At the LDA level, an uncharged 180° domain wall in an SnS-type monolayer of GeS (at -2% strain along the armchair axis with the other axis held, started between two rows, two walls per 6 cells) (remark: not checked against measurements; the wall may be at a saddle, and functionals differ widely) shows a domain wall energy (negative if stripe domains are favored) of 34.93 meV/Å and a ratio of the peak polar displacement between domain walls to that of the monodomain layer of 0.41.

At the r2SCAN+rVV10 level, an uncharged 180° domain wall in an SnS-type monolayer of Pb2STe (Pb and S above, Pb and Te below) (started on a row with a lower metal, two walls per 6 cells) (remark: not checked against measurements; the wall may be at a saddle, and functionals differ widely) shows a domain wall energy (negative if stripe domains are favored) of 19.46 meV/Å and a ratio of the peak polar displacement between domain walls to that of the monodomain layer of 0.99.